First-principles data

KMo2O2Cl7 in C2/c by r²SCAN → max. atomic spin moment m_s 0.462 μ_B